First-principles data

4H-SiC, fluorine–vacancy defect pair (F_{C}–Va_{C}), on the quasi-cubic site of C and the quasi-cubic site of C, net spin 0 μB at charge +1 and 1 μB at charge 0, in a metastable form at charge +1 | HISS (remark: such values missed their lab check) | vertical optical emission energy, conduction band to defect, charge +1 before capture 0.64 eV | vertical photoionisation energy for electron release from charge state 0 2.08 eV | vertical PL energy, valence band hole captured by the defect at q = 0 1.60 eV | vertical photoionisation energy for hole release from charge state +1 3.05 eV
α-quartz SiO2 [P3221], carbon–vacancy defect pair (C_{Si}–Va_{O}), net spin 0 μB at charge 0 and 1 μB at charge -1, in a metastable form at charge 0 | r2SCAN (remark: it has rearranged away from the named sites; such energies were too low in their lab check) | vertical optical emission energy, conduction band to defect, charge 0 before capture 0.69 eV | vertical photoionisation energy for electron release from charge state -1 3.85 eV | vertical PL energy, valence band hole captured by the defect at q = -1 2.76 eV | vertical photoionisation energy for hole release from charge state 0 5.91 eV
cubic Y2O3, chlorine dopant on an oxygen site, net spin 0 μB at charge +1 and 1 μB at charge 0 | HISS (remark: the host also self-traps holes; such values missed their lab check) | vertical PL energy, valence band hole captured by the defect at q = 0 4.19 eV
rocksalt MgO, platinum dopant on a magnesium site, net spin 0 μB at charge +2 and 1 μB at charge +1 | r2SCAN (remark: such energies were too low in their lab check) | vertical optical emission energy, conduction band to defect, charge +2 before capture 2.05 eV | vertical photoionisation energy for electron release from charge state +1 5.30 eV | vertical PL energy, valence band hole captured by the defect at q = +1 0.39 eV | vertical photoionisation energy for hole release from charge state +2 3.65 eV
monoclinic Ga2O3, zirconium–vacancy defect pair (Zr_{Ga}–Va_{Ga}), on the Ga site with 4 O neighbours at a mean 1.84 Å and the Ga site with 4 O neighbours at a mean 1.84 Å, net spin 2 μB at charge +2 and 1 μB at charge +1 | DD-r2SCAN (remark: the same atoms are lower as another defect; one charge is never the lowest (negative U); the pair isn't bound at some charges; such values missed their lab check) | vertical optical emission energy, conduction band to defect, charge +2 before capture 0.91 eV | vertical photoionisation energy for electron release from charge state +1 5.21 eV
α-GaN, calcium–phosphorus defect pair (Ca_{Ga}–P_{N}), net spin 0 μB at charge +1 and 1 μB at charge 0, in a metastable form at charge 0 | DD-r2SCAN (remark: a lower electronic state was found; such values missed their lab check) | vertical optical emission energy, conduction band to defect, charge +1 before capture 0.09 eV | vertical photoionisation energy for hole release from charge state +1 3.61 eV
monoclinic HfO2 [P21/c], carbon–silicon defect pair (C_{O}–Si_{Hf}), on the O site with 4 Hf neighbours at a mean 2.20 Å, net spin 1 μB at charge +1 and 0 μB at charge 0 | HISS (remark: it has rearranged away from the named sites; one charge is never the lowest (negative U); the host also self-traps holes; such values missed their lab check) | vertical PL energy, valence band hole captured by the defect at q = 0 2.98 eV | vertical photoionisation energy for hole release from charge state +1 5.51 eV
β-Si3N4, carbon–carbon defect pair (C_{Si}–C_{Si}), net spin 0 μB at charge 0 and 1 μB at charge -1, in a metastable form at charge 0 | HSE06 (remark: one charge is never the lowest (negative U); the pair isn't bound at some charges; such energies were too low in their lab check) | vertical optical emission energy, conduction band to defect, charge 0 before capture 1.98 eV | vertical photoionisation energy for electron release from charge state -1 3.75 eV | vertical PL energy, valence band hole captured by the defect at q = -1 2.02 eV | vertical photoionisation energy for hole release from charge state 0 3.79 eV
alpha-Al2O3 [R-3c], niobium dopant on an aluminum site, net spin 2 μB at charge 0 and 3 μB at charge -1 | DD-r2SCAN (remark: such values missed their lab check) | vertical optical emission energy, conduction band to defect, charge 0 before capture 1.84 eV | vertical photoionisation energy for electron release from charge state -1 4.14 eV | vertical PL energy, valence band hole captured by the defect at q = -1 6.01 eV | vertical photoionisation energy for hole release from charge state 0 8.31 eV
diamond cubic Si, bismuth–carbon defect pair (Bi_{Si}–C_{i}), net spin 0 μB at charge +1 and 1 μB at charge 0, in a metastable form at charge 0 | HISS (remark: such values missed their lab check) | vertical optical emission energy, conduction band to defect, charge +1 before capture 0.43 eV | vertical photoionisation energy for electron release from charge state 0 0.71 eV | vertical PL energy, valence band hole captured by the defect at q = 0 0.71 eV | vertical photoionisation energy for hole release from charge state +1 0.99 eV
m-ZrO2, silver dopant on a zirconium site, net spin 1 μB at charge +2 and 0 μB at charge +1, in a metastable form at charge +1 | DD-r2SCAN (remark: the same atoms are lower as another defect; such values missed their lab check) | vertical optical emission energy, conduction band to defect, charge +2 before capture 4.04 eV
wurtzite AlN [P63mc], B on Al's site next to a vacancy of N, net spin 0 μB at charge +1 and 1 μB at charge 0 | DD-r2SCAN (remark: such values missed their lab check) | vertical optical emission energy, conduction band to defect, charge +1 before capture 0.66 eV | vertical photoionisation energy for electron release from charge state 0 2.61 eV | vertical PL energy, valence band hole captured by the defect at q = 0 4.03 eV | vertical photoionisation energy for hole release from charge state +1 5.99 eV
HfZrO4 [Pc], Ga on Hf's site next to a vacancy of O, on the O site with 2 Hf + 1 Zr neighbours at a mean 2.11 Å, net spin 1 μB at charge 0 and 0 μB at charge -1 | DD-r2SCAN (remark: one charge is never the lowest (negative U); such values missed their lab check) | vertical optical emission energy, conduction band to defect, charge 0 before capture 0.92 eV | vertical photoionisation energy for electron release from charge state -1 4.32 eV
rutile (TiO2), mercury dopant on a titanium site, net spin 1 μB at charge -1 and 0 μB at charge -2 | HISS (remark: one charge is never the lowest (negative U); depends on the cell's size; the host also self-traps holes; such values missed their lab check) | vertical PL energy, valence band hole captured by the defect at q = -2 0.16 eV | vertical photoionisation energy for hole release from charge state -1 2.23 eV
BN [F-43m], nitrogen-on-boron antisite defect, net spin 0 μB at charge +2 and 1 μB at charge +1 | r2SCAN (remark: such energies were too low in their lab check) | vertical optical emission energy, conduction band to defect, charge +2 before capture 1.66 eV | vertical photoionisation energy for hole release from charge state +2 3.34 eV
hexagonal La2O3 [P-3m1], carbon dopant on a lanthanum site, net spin 1 μB at charge -2 and 2 μB at charge -3, in a metastable form at charge -3 | r2SCAN (remark: it has rearranged away from the named sites; one charge is never the lowest (negative U); the same atoms are lower as another defect; the host also self-traps holes; such energies were too low in their lab check) | vertical PL energy, valence band hole captured by the defect at q = -3 3.25 eV
tetragonal SrTiO3 [I4/mcm], Re on Ti's site, net spin 0 μB at charge +3 and 1 μB at charge +2 | DD-r2SCAN (remark: depends on the cell's size; may include a distortion of the host itself; such values missed their lab check) | vertical optical emission energy, conduction band to defect, charge +3 before capture 0.61 eV | vertical photoionisation energy for electron release from charge state +2 2.50 eV | vertical PL energy, valence band hole captured by the defect at q = +2 1.25 eV | vertical photoionisation energy for hole release from charge state +3 3.14 eV
zinc-blende GaAs [F-43m], B on Ga's site next to a vacancy of As, net spin 0 μB at charge +1 and 1 μB at charge 0, in a metastable form at charge 0 | r2SCAN (remark: such energies were too low in their lab check) | vertical optical emission energy, conduction band to defect, charge +1 before capture 0.07 eV | vertical photoionisation energy for electron release from charge state 0 0.36 eV | vertical PL energy, valence band hole captured by the defect at q = 0 0.60 eV | vertical photoionisation energy for hole release from charge state +1 0.89 eV
zircon-type HfSiO4, vanadium dopant on a hafnium site, net spin 2 μB at charge -1 and 3 μB at charge -2 | HISS (remark: such values missed their lab check) | vertical optical emission energy, conduction band to defect, charge -1 before capture 1.18 eV | vertical photoionisation energy for electron release from charge state -2 3.82 eV | vertical PL energy, valence band hole captured by the defect at q = -2 4.39 eV | vertical photoionisation energy for hole release from charge state -1 7.03 eV
zincblende ZnS [F-43m], nitrogen dopant on a sulfur site, net spin 0 μB at charge +1 and 1 μB at charge 0 | DD-r2SCAN (remark: it has rearranged away from the named sites; such values missed their lab check) | vertical optical emission energy, conduction band to defect, charge +1 before capture 0.32 eV | vertical photoionisation energy for hole release from charge state +1 3.62 eV
rhombohedral LaAlO3 [R-3c], vanadium dopant on an aluminum site, net spin 1 μB at charge +1 and 2 μB at charge 0 | HSE06 (remark: such energies were too low in their lab check) | vertical optical emission energy, conduction band to defect, charge +1 before capture 1.71 eV | vertical photoionisation energy for electron release from charge state 0 3.77 eV | vertical PL energy, valence band hole captured by the defect at q = 0 1.69 eV | vertical photoionisation energy for hole release from charge state +1 3.75 eV
zinc-blende GaP [F-43m], Pd on Ga's site, net spin 3 μB at charge 0 and 2 μB at charge -1 | HSE06 (remark: the spin is unsure; such energies were too low in their lab check) | vertical optical emission energy, conduction band to defect, charge 0 before capture 1.29 eV | vertical photoionisation energy for electron release from charge state -1 1.69 eV | vertical PL energy, valence band hole captured by the defect at q = -1 0.57 eV | vertical photoionisation energy for hole release from charge state 0 0.97 eV
2H-WSe2, nitrogen dopant on a selenium site, net spin 1 μB at charge 0 and 0 μB at charge -1 | r2SCAN (remark: such energies were too low in their lab check) | vertical optical emission energy, conduction band to defect, charge 0 before capture 0.83 eV | vertical photoionisation energy for electron release from charge state -1 0.87 eV | vertical PL energy, valence band hole captured by the defect at q = -1 0.21 eV | vertical photoionisation energy for hole release from charge state 0 0.25 eV